Calculations on substitutional silver on the gallium site in CuAu-I ordered In0.5Ga0.5As (ordered phase of the alloy, minimum-energy defect configuration at each q) with HSE06 hybrid DFT (remark: not checked against measurements) yield a ΔEf (q = -2, EF = E_VBM) at a hydrostatic volume change ΔV/V0 = -1.5% of 47 meV, a ΔEf (q = -2, EF = E_VBM) at a hydrostatic volume change ΔV/V0 = +1.5% of -47 meV, a formation enthalpy change of the defect in charge state -2 with -2% equibiaxial strain in the (001) plane, Fermi energy at the valence-band edge of -57 meV, a formation energy at -1% strain under uniaxial stress along [100] (tetragonal axes) relative to the unstrained crystal, charge state -2, Fermi level at the valence band maximum of -88 meV and a formation energy at +1% strain under uniaxial stress along [100] (tetragonal axes) relative to the unstrained crystal, charge state -2, Fermi level at the valence band maximum of -65 meV.